Hf2SbAs (Amm2) was studied in r2SCAN, where its theoretical density equals 10.85 g/cm3, its ΔE vs. competing phases equals 111 meV atom⁻¹, its E_coh equals 5.34 eV/atom and its electronic DOS g(EF) equals 0.48 per eV per atom.
Y12Hf15N28 (R3m) was studied in r2SCAN, where its theoretical density equals 9.68 g/cm3, its ΔE vs. competing phases equals 32 meV atom⁻¹, its E_coh equals 7.02 eV/atom and its electronic DOS g(EF) equals 0.22 per eV per atom.
Within r2SCAN, BiNb3 (P4/nmm, no. 129) is found to have a theoretical density of 9.38 g/cm3, a ΔE vs. competing phases of 26 meV atom⁻¹, an E_coh of 5.42 eV/atom and an electronic DOS g(EF) of 0.71 per eV per atom.
NiIrIn3 (P21/m) was studied in PBEsol, where its theoretical density equals 10.78 g/cm3, its ΔE vs. competing phases equals 27 meV atom⁻¹ and its electronic DOS g(EF) equals 0.45 per eV per atom.
Au3Te3Y (R-3, no. 148) was studied in r2SCAN+rVV10, where its theoretical density equals 9.46 g/cm3, its ΔE vs. competing phases equals 148 meV atom⁻¹ and its E_coh equals 3.78 eV/atom.
Within r2SCAN, AcS2Sr (R-3m, no. 166) is found to have a theoretical density of 5.64 g/cm3, a ΔE vs. competing phases of 35 meV atom⁻¹, an E_coh of 5.15 eV/atom and an electronic DOS g(EF) of 0.37 per eV per atom.
Within r2SCAN, WPt4 (I4/m) is found to have a theoretical density of 21.05 g/cm3, a ΔE vs. competing phases of -12 meV atom⁻¹, an E_coh of 6.40 eV/atom and an electronic DOS g(EF) of 0.82 per eV per atom.
Within r2SCAN+rVV10, cadmium hydroxide chloride (Cd(OH)Cl) (R-3m, no. 166) is found to have a theoretical density of 4.46 g/cm3, a ΔE vs. competing phases of 81 meV atom⁻¹, an E_coh of 3.21 eV/atom and an electronic DOS g(EF) of 0.12 per eV per atom.